Within DFT (PBE), a (11-20) slab of ordered GaAs0.8Sb0.2 (R3m) (t_film = 8.3 Å) is found to have a mean distance to the nearest neighbour of 2.495 Å, a distance between the film's outermost nuclei of 7.368 Å and a shortest distance between two atoms of 2.457 Å. A two-dimensional (2D) nanosheet of TaWTe4 (Cm) (1-layer slab) was studied in PBE+D3(BJ), where its mean distance to the nearest neighbour equals 2.741 Å, its height between the outermost atoms equals 3.848 Å, its lattice constant a equals 3.548 Å and its lattice constant b equals 6.153 Å. Within DFT (PBE), the (110) surface of Sc2Ta2GaAs (F222) (4.5 Å film) is found to have a mean distance to the nearest neighbour of 2.718 Å, a distance between the film's outermost nuclei of 3.271 Å and a shortest distance between two atoms of 2.648 Å. Within r2SCAN meta-GGA, a (010) slab of Ge2Sb2Te5 (Cm) (t_film = 9.0 Å) is found to have a mean distance to the nearest neighbour of 2.780 Å, a distance between the film's outermost nuclei of 6.509 Å and a shortest distance between two atoms of 2.665 Å. Within r2SCAN meta-GGA, a (010) slab of ordered Sc0.8Al0.2N (Immm) (t_film = 6.7 Å) is found to have a mean distance to the nearest neighbour of 2.160 Å, a distance between the film's outermost nuclei of 4.459 Å and a shortest distance between two atoms of 2.029 Å. Within PBE+D3(BJ), a two-dimensional (2D) nanosheet of Bi2Te2S (R-3m) (2L) is found to have a mean distance to the nearest neighbour of 3.006 Å, a height between the outermost atoms of 16.88 Å and a mean spacing of the layers of 9.839 Å. A (11-20) slab of BeTiCTe (R3m) (t_film = 5.0 Å) was studied in DFT (PBEsol) (remark: doubtful: the cells may differ in a second way, such as a distortion that only some of them made, so their differences needn't come from the stated change), where its mean distance to the nearest neighbour equals 1.932 Å, its distance between the film's outermost nuclei equals 4.334 Å and its shortest distance between two atoms equals 1.746 Å. The (001) surface of LiAgF4 (P21/c) (4.0 Å film) was studied in DFT (PBEsol), where its mean distance to the nearest neighbour equals 1.870 Å, its distance between the film's outermost nuclei equals 2.706 Å and its shortest distance between two atoms equals 1.851 Å. A (001) slab of Mo (t_film = 6.3 Å) was studied in DFT (PBEsol), where its mean distance to the nearest neighbour equals 2.590 Å, its distance between the film's outermost nuclei equals 4.381 Å and its shortest distance between two atoms equals 2.590 Å. Within DFT (PBE), a (111) slab of K2PtCl6-type Rb2TiCl6 (t_film = 5.9 Å) is found to have a mean distance to the nearest neighbour of 2.601 Å, a distance between the film's outermost nuclei of 2.736 Å and a shortest distance between two atoms of 2.366 Å. A (100) slab of TiTa2Nb2N5 (C2/m) (t_film = 3.5 Å) was studied in DFT (PBEsol), where its mean distance to the nearest neighbour equals 2.035 Å, its distance between the film's outermost nuclei equals 2.873 Å and its shortest distance between two atoms equals 1.996 Å. A slab model of the (100) surface of NaZnSb (approx. thickness 9 Å, Sn instead of the outermost Zn) was studied in DFT (PBE), where its mean distance to the nearest neighbour equals 2.936 Å, its height between the outermost atoms equals 8.031 Å and its distance from a replaced site to the nearest atom of the rest of the film equals 2.957 Å. Within DFT (PBEsol), a (110) slab of SrB6 (Pm-3m) (t_film = 14.7 Å) is found to have a mean distance to the nearest neighbour of 1.876 Å, a distance between the film's outermost nuclei of 13.50 Å and a shortest distance between two atoms of 1.631 Å. The (001) surface of rock-salt AlAs (Fm-3m) (10.5 Å film) was studied in r2SCAN meta-GGA, where its mean distance to the nearest neighbour equals 2.548 Å, its distance between the film's outermost nuclei equals 8.166 Å and its shortest distance between two atoms equals 2.516 Å. A (110) slab of zinc-blende AlN (t_film = 9.2 Å) was studied in DFT-LDA, where its mean distance to the nearest neighbour equals 1.831 Å, its distance between the film's outermost nuclei equals 7.638 Å and its shortest distance between two atoms equals 1.772 Å. The (11-20) surface of w-BN (P63mc) (5.1 Å film) was studied in DFT (PBE), where its mean distance to the nearest neighbour equals 1.467 Å, its distance between the film's outermost nuclei equals 3.732 Å and its shortest distance between two atoms equals 1.421 Å. Within DFT (PBEsol), the (100) surface of SrPd2As2 (I4/mmm) (6.5 Å film) is found to have a mean distance to the nearest neighbour of 2.606 Å, a distance between the film's outermost nuclei of 4.675 Å and a shortest distance between two atoms of 2.434 Å. A (010) slab of CuZnS2 (Pmc2_1) (t_film = 6.5 Å) was studied in DFT (PBE), where its mean distance to the nearest neighbour equals 2.252 Å, its distance between the film's outermost nuclei equals 4.689 Å and its shortest distance between two atoms equals 2.232 Å. Within DFT (PBE), a (110) slab of PtCuAl4 (Cmme) (t_film = 4.5 Å) is found to have a mean distance to the nearest neighbour of 2.552 Å, a distance between the film's outermost nuclei of 2.766 Å and a shortest distance between two atoms of 2.533 Å. Within DFT (PBEsol), a (010) slab of ordered W0.25Mo0.75 (Immm) (t_film = 4.4 Å) is found to have a mean distance to the nearest neighbour of 2.556 Å, a distance between the film's outermost nuclei of 2.054 Å and a shortest distance between two atoms of 2.554 Å. A (10-10) slab of Pb2SnSeTe2 (P-3m1) (t_film = 7.8 Å) was studied in DFT (PBE), where its mean distance to the nearest neighbour equals 2.976 Å, its distance between the film's outermost nuclei equals 7.274 Å and its shortest distance between two atoms equals 2.860 Å. Within DFT (PBEsol), a (11-20) slab of hexagonal TaB2 (t_film = 4.6 Å) is found to have a mean distance to the nearest neighbour of 1.976 Å, a distance between the film's outermost nuclei of 3.078 Å and a shortest distance between two atoms of 1.758 Å. Within DFT (PBE), the (010) surface of CuSe2 (Pnnm) (12.5 Å film) is found to have a mean distance to the nearest neighbour of 2.442 Å, a distance between the film's outermost nuclei of 11.18 Å and a shortest distance between two atoms of 2.402 Å. The (100) surface of YNi2B2C (I4/mmm) (5.3 Å film) was studied in DFT (PBE), where its mean distance to the nearest neighbour equals 1.833 Å, its distance between the film's outermost nuclei equals 3.742 Å and its shortest distance between two atoms equals 1.451 Å.